According to AM05, NaCu<sub>4</sub>Se<sub>2</sub>S<sub>2</sub> in P3m1, trigonal (remark: doubtful: it includes the strain energy of another functional's geometry) has a heat of formation of -0.29 eV per atom.
According to PET-MAD-S 1.6 (machine-learned potential), YIn2GaAl3N7 in Cm has a heat of formation of -0.97 eV per atom.
According to LDA, V4C2PS in P-6m2 (remark: doubtful: it includes the strain energy of another functional's geometry) has a heat of formation of -0.87 eV per atom.
At the PET-OMAD-S (machine-learned potential) level, TiSn2 in Fddd shows a heat of formation of -0.31 eV per atom.
According to PET-MAD-S 1.6 (machine-learned potential), CdHg<sub>4</sub>S<sub>2</sub>Se<sub>3</sub> in Cm, monoclinic has a heat of formation of -0.35 eV per atom.
According to r2SCAN+D3(BJ), a sheet of Re<sub>2</sub>STe<sub>3</sub> in P-1, triclinic (1L) has a heat of formation of -0.20 eV per atom.
At the LDA level, La<sub>3</sub>CuSiS<sub>7</sub> in P6<sub>3</sub>, hexagonal (remark: doubtful: it includes the strain energy of another functional's geometry) shows a heat of formation of -1.80 eV per atom.
At the LDA level, Hf<sub>3</sub>Ta<sub>3</sub>Zr<sub>2</sub>V intermetallic in R3, rhombohedral (remark: doubtful: it includes the strain energy of another functional's geometry) shows a heat of formation of 0.11 eV per atom.